First-principles data

Cl-terminated Si(100)-(2×1) (one Cl per dimer atom), one impact of a neutral 50 eV Ar atom, incident at 55° from the normal, on a line that passes 1.76 Å from Cl 1.9 Å above the top and 0.50 Å from Cl 1.9 Å above the top, slab at 0 K, depths below the host's highest atom, negative above it
functional: r²SCAN molecular dynamics
remark: one trajectory, not a mean
nearest-neighbor distance of the projectile at t = 26.6 fs: 2.38 Å
nearest-neighbor distance of the projectile at t = 31.1 fs: 1.86 Å
nearest-neighbor distance of the projectile at t = 37.6 fs: 1.43 Å
nearest-neighbor distance of the projectile at t = 66.6 fs: 3.77 Å
nearest-neighbor distance of the projectile at t = 99.3 fs: 3.71 Å
nearest-neighbor distance of the projectile at t = 121.6 fs: 4.11 Å

pristine W(100), one impact of a neutral 25 eV He atom, 0° off-normal, 0 K slab, initial line of flight 1.36 Å from W in the top layer and 1.23 Å from W at z = 1.5 Å, depth z positive into the slab from the outermost host atom
functional: r²SCAN molecular dynamics
remark: one trajectory, not a mean
nearest-neighbor distance of the projectile at t = 12.2 fs: 1.34 Å
nearest-neighbor distance of the projectile at t = 14.7 fs: 1.20 Å
nearest-neighbor distance of the projectile at t = 19.1 fs: 1.12 Å
nearest-neighbor distance of the projectile at t = 27.4 fs: 1.68 Å
nearest-neighbor distance of the projectile at t = 42.1 fs: 1.34 Å
nearest-neighbor distance of the projectile at t = 54.6 fs: 1.28 Å